(101)-oriented RbFe$_{2}$Bi$_{2}$ surface [I4/mmm, #139], 7.0 Å film | PBEsol | net magnetic moment: 0.97 μB per atom